Cu substituting for Mo at the coincidence interface of tetragonal MoSi2(110) with Si-terminated 3C-SiC(111), substituting for Mo 1.4 Å from the interface plane, one solute atom per 0.71 nm², matched at 4:9 surface cells, rotated by 0.1°, SiC strained by -2% and -2.3% / r2SCAN (remark: not checked against measurements; an idealized interface, with no sites tried inside the SiC) / bulk-to-segregation-site energy difference for the solute, substitutional in bulk MoSi2 as reference (negative = exothermic segregation): -1.41 eV
diamond cubic Si [Fd-3m, no. 227], substitutional Al dopant next to a substitutional Au dopant, charge 0, spin 1, about C3v symmetry, nucleus: Si with 4 Si at 2.36 to 2.37 Å, 5.78 Å from the atom with the most spin, mean of 3 alike / r2SCAN on HSE06 geometries (remark: the ground state is unsure) / net unpaired spin inside the atomic Voronoi polyhedron: 0.021 electrons
single-silanol-terminated (101) surface of α-cristobalite SiO2 with a hydroxyl density of 4.9 nm⁻², etch step (*CH2)SiF3 + HF(g) → *CH3 + SiF4(g) (HF breaking the last Si-C back bond), simulation box with 1.63 nm² in-plane area / transition-state theory on HSE06-D3(BJ)//r2SCAN+rVV10 (remark: r2SCAN+rVV10 missed its lab check on barriers) / log10(r/s⁻¹) for barrier crossing per vacant site from the gas at 1 Torr and 25 °C: -20.8 / log10(r/s⁻¹) for barrier crossing per vacant site from the gas at 1 Torr and 250 °C: -11.0 / log10(r/s⁻¹) for barrier crossing per vacant site from the gas at 1 Torr and 600 °C: -5.7 / log₁₀ of the surface reaction rate constant k (s⁻¹) from the adsorbed state at 25 °C: -20.0 / log₁₀ of the surface reaction rate constant k (s⁻¹) from the adsorbed state at 250 °C: -6.3 / log₁₀ of the surface reaction rate constant k (s⁻¹) from the adsorbed state at 600 °C: 1.0
bare Pt(111), ordered monolayer of the carboxylic acid C12H24O3 (R-COOH → RCOO* + ½ H2, R = 11-hydroxyundecyl) / BEEF-vdW on rev-vdW-DF2 geometries (remark: not checked against measurements; a small difference, which magnifies errors) / differential reaction energy per molecule from 3.75 to 4.28 molecules/nm² (negative = favorable): 0.8 eV / differential reaction energy per molecule from 4.28 to 5.00 molecules/nm² (negative = favorable): -0.9 eV